formula & system & method & remark & result \\
\hline
one Cl atom on free-standing monolayer h-BN with a four-atom hole (one N and its three neighbours) whose 6 rim atoms are replaced by O & at its landing spot on the sheet & HSE06-D3(BJ) on r2SCAN+rVV10 geometries & - & total magnetization 1 Bohr magnetons; calculated HOMO–LUMO gap at the Γ point in a periodic sheet of 68 atoms 1.47 eV \\
N on O's site near the interface of amorphous Al2O3 on amorphous InGa3Zn2O8 & 0.7 Å into the amorphous Al2O3 from interface 1, at a site bonded to 3 Al & HSE06 & one site in one model & net spin moment of the cell at charge +1 0.00 Bohr magnetons; shortest interatomic distance from the N atom to a bonded neighbour, O, charge state +1 1.534 Å; partial charge of the nitrogen atom from intrinsic atomic orbitals, charge state +1 -0.61 e \\
F-decorated O vacancy near the interface of amorphous HfO2 on amorphous SiO2 (interface model 2) & 1.0 Å into the a-HfO2 from interface 1 & HSE06 & one site in one model & net spin moment of the cell at charge +1 0.00 Bohr magnetons; shortest interatomic distance from the F atom to a bonded neighbour, Hf, charge state +1 2.183 Å; partial charge of the fluorine atom from intrinsic atomic orbitals, charge state +1 -0.48 e \\
interstitial C near the interface of SiO2 on 4H-SiC(1-100) & 1.1 Å into the amorphous SiO2 from interface 1, bonded to 1 C + 1 O at charge +2, bonded to 1 O at charge -2 & HSE06 & one site in one model; its rebonding leaves an atom further out short of a bond & net spin moment of the cell at charge 0 0.00 Bohr magnetons; shortest interatomic distance from the C atom to a bonded neighbour, O, charge state 0 1.133 Å; partial charge of the carbon atom from intrinsic atomic orbitals, charge state 0 0.55 e \\
O vacancy near the amorphous HfO2/amorphous In2O3 interface & site in the amorphous HfO2 film, 1.0 Å off interface 1, bonds to 3 hafnium and 1 indium & HSE06 & one site in one model & net spin moment of the cell at charge 0 0.00 Bohr magnetons; closest Hf···In approach across the vacancy at charge state 0 3.21 Å \\
V_Ge near the HfO2/Ge(001) interface & HfO2/Ge(001) interface 1 at the upper face of the Ge, 1.8 Å deep in Ge, site with Ge coordination number 4 & HSE06 & one site in one model & net spin moment of the cell at charge -1 1 Bohr magnetons; nearest Ge–Ge spacing across the vacancy for q = -1 3.12 Å; largest local magnetic moment by Hirshfeld analysis, on Ge, charge state -1 0.35 Bohr magnetons \\
N vacancy near the interface of Si3N4 deposited on the polar faces of Al0.25Ga0.75N & d = 1.4 Å from interface 1 on the Al0.25Ga0.75N side, metal-polar Al0.25Ga0.75N (0001) contacting Si3N4, 4×Ga coordination & HSE06 & one site in one model & net spin moment of the cell at charge 0 1 Bohr magnetons; nearest Ga–Ga spacing across the vacancy for q = 0 2.83 Å; largest local magnetic moment by Hirshfeld analysis, on Ga, charge state 0 0.24 Bohr magnetons \\
N at the O site near the SiO2-on-Al0.25Ga0.75N polar-face interfaces & 1.1 Å on the a-SiO2 side of interface 1, Al0.25Ga0.75N(0001) metal face, at a site bonded to 1 Al + 1 Si & HSE06 & one site in one model & net spin moment of the cell at charge -1 0.00 Bohr magnetons; shortest interatomic distance from the N atom to a bonded neighbour, Si, charge state -1 1.659 Å; partial charge of the nitrogen atom from intrinsic atomic orbitals, charge state -1 -1.17 e \\
As vacancy near the interface of pseudomorphic In0.5Ga0.5P on GaAs(001) & interface 1, 7.7 Å into GaAs, 4×Ga coordination & HSE06 & one site in one model & net spin moment of the cell at charge -1 0.00 Bohr magnetons; nearest Ga–Ga spacing across the vacancy for q = -1 2.80 Å \\
N_O with added H near the a-SiO2/a-InGaZnO4 interface & 1.3 Å into the a-InGaZnO4 from interface 1 & HSE06 & one site in one model; the passivant doesn't stay bonded at the defect & net spin moment of the cell at charge +4 2 Bohr magnetons; largest local magnetic moment by Hirshfeld analysis, on N, charge state +4 1.10 Bohr magnetons \\
interstitial H near the interface of HfO2/SiO2 on Si0.75Ge0.25(001) strained to Si & 1.3 Å into the amorphous SiO2 from interface 1, the upper (001) face of Si0.75Ge0.25 against SiO2, bonded to 1 Si at charge +1, bonded to 1 Si at charge -1 & HSE06 & one site in one model & net spin moment of the cell at charge -1 0.00 Bohr magnetons; shortest interatomic distance from the H atom to a bonded neighbour, Si, charge state -1 1.464 Å; partial charge of the hydrogen atom from intrinsic atomic orbitals, charge state -1 -0.18 e \\
interstitial O near the interface of monoclinic ZrO2(001) on amorphous SiO2 & 3.6 Å into the monoclinic ZrO2 from interface 1, bonded to 1 O + 3 Zr at charge +2, bonded to 3 Zr at charge -2 & HSE06 & one site in one model; its depth differs with its charge & net spin moment of the cell at charge +1 1 Bohr magnetons; distance from the O atom to its nearest bonded neighbour, O, charge state +1 1.334 Å; partial charge of the oxygen atom from intrinsic atomic orbitals, charge state +1 -0.14 e; largest local magnetic moment by Hirshfeld analysis, on O, charge state +1 0.53 Bohr magnetons \\